[DFT-PBE] trigonal K6AsI3 in No. 163: volume per atom = 52.4 Å^3/atom